Calculated properties

compound, space group, case, theory, result
orthorhombic C6 Ge5 W1, "C222, #21", P = 6 GPa, HSE06, volume per atom 12.0 Å³ per atom
tetragonal Al6 Co4 Nb1 Ta1, "I4/mmm, #139", "under biaxial strain of +1% in the (100) plane, other dimensions fixed", r2SCAN, electronic density of states near the Fermi level (within about 0.4 eV) 0.496 states/eV per atom; E_strained − E_unstrained 3.298 meV atom⁻¹; mean in-plane normal stress in the tension-positive convention 3.973 GPa
tetragonal Au1 Ni1 Rh4, "P4/mmm, #123", -, GAM, theoretical energy gap 0.00 eV
orthorhombic Be2 Cd1 Se2 Te2 Zn1, "Pmm2, #25", -, r2SCAN, volume per atom 24.0 Å³ per atom
Ca2BiIO6, R3, -, LC-ωPBE, theoretical energy gap 7.89 eV
Fr2SnCl4, I4/mmm, -, rMS-RPBEl, mh* (harmonic average over directions) 0.283 m_e
Pd3AgCu2, P-3m1, -, r2SCAN+D3(BJ), volume per atom 14.0 Å³ per atom
trigonal Li1 Te2 Y1, "P-3m1, #164", -, SG4, total (electronic + ionic) dielectric constant 19.9